Calculated properties

Q: What does DFT (PBEsol) give for Mo4IrRhCu2 in P4/mmm?
A: The compression modulus is 268 GPa.